Ir(111), with a quarter layer of O in fcc hollows (2×2), surface Ir atom (bonded to 9 Ir, and to Al of the adsorbate; 1.2 Å below the adsorbate-free surface's top heavy atom) beside reacted AlMeCl2 (split into AlCl2 (on Ir and O) and CH3 (on O)), coverage 0.98 per nm²
functional: r2SCAN ΔSCF on r2SCAN+rVV10 geometries
remark: its lab check passed, but had no case like this; other products may be lower
binding energy of the Ir 4f7/2 photoemission line (zero at the Fermi level, calibrated using one measured line): 60.44 eV
Ir 4f7/2 core-level shift with respect to the substrate line: -0.37 eV
initial-state component of the Ir 4f7/2 binding energy shift with respect to the substrate line: -0.50 eV
final-state (screening) contribution to the Ir 4f7/2 binding energy shift from the substrate line: 0.13 eV